{"compound": "triclinic Ta2AsP3", "space_group": "P1", "method": "LAK", "remark": "doubtful: it includes the strain energy of another functional's geometry", "TaAs2–TaP2 mixing energy (C2/m endmembers as reference) [meV/atom]": 8.713}